DFT results

Calculations on WHfO4 (Pc) with revTPSS (remark: doubtful: it includes the strain energy of another functional's geometry) yield an enthalpy of mixing ΔH_mix from the P21/c end members HfO2 and WO2 of 71.84 meV atom⁻¹.
With DFT-r2SCAN, we obtain for the (010) surface of HgPb2Sn (Cm) (6.8 Å film) (remark: doubtful) a density of states at the Fermi energy of 0.357 states/eV per atom.